DFT results

formula, symmetry, case, method, result
Ti8C2N3, C2/m, dilute Cu solute, r2SCAN meta-GGA, copper heat of solution 1.84 eV; enthalpy of dissolution per Cu atom at saturation 1.87 eV; Cu impurity relaxation volume Ω_rel -0.9 Å3; change in heat of solution ΔH_sol on going from the elemental reference to saturation 0.03 eV
TcZn15Sn16As24N8, P1, (100) surface, r2SCAN meta-GGA, E_surf 0.71 J/m^2
Ba7SrCu16O16, I-42m, -, Slack's formula on r2SCAN's elastic constants, phonon thermal conductivity at T = 300 K (Slack model) 0.4 W/(m K)
CaZrSb (001) surface, P4/nmm, -, r2SCAN meta-GGA, E_surf 0.45 J/m^2
Ba3PdBi2, Pnma, -, G0W0 from r2SCAN (with r2SCAN's spin-orbit coupling added), calculated smallest direct gap from G0W0 with spin-orbit coupling 0.48 eV; calculated minimum direct gap minus fundamental gap from G0W0 with spin-orbit coupling 0.01 eV
Hf5Si3N (11-22) surface, P6_3/mcm, -, the study of adsorption in HSE06+D4 (starting from r2SCAN's structures), adsorption energy ΔE_H calculated with HSE06+D4 -1.32 eV
AgIn2AsSe2, I-4m2, -, r2SCAN+rVV10, E_form -0.44 eV/atom
Pt2Bi3Sb, P21, (100) surface, r2SCAN meta-GGA, E_ads(H) from r2SCAN -0.07 eV; E_ads(S) from r2SCAN -0.04 eV; difference in adsorption energies (H minus S) at the r²SCAN level -0.03 eV